{"compound": "α-cristobalite SiO2(101) with 4.9 single silanols per nm²", "system": "C atom (in C3H7ClSi; bonded to 3 H and C) of the adsorbed product of the step O-Si(nPr)Cl2* + H → O-Si(nPr)Cl* + HCl (earlier: Si(nPr)Cl3 binds at O-H and loses Cl as HCl), coverage 0.61 per nm²", "method": "HSE06 ΔSCF on r2SCAN+rVV10 geometries", "remark": "not checked against measurements; the product may have lower forms", "core-level C 1s binding-energy shift (relative to C bonded to 3 H and C in gaseous Si(nPr)Cl3) [eV]": -0.66}